First-principles data

Ag2Ga2S3Te (space group C2), ε_biax = +0.75% in the (010) plane
functional: revPBE0
remark: without LO-TO splitting
highest zone-center phonon: 338 cm-1

InGa2BSb4 (space group Pm), +2% biaxial strain in the (001) plane
functional: HSE06
volume: 28 Å³/atom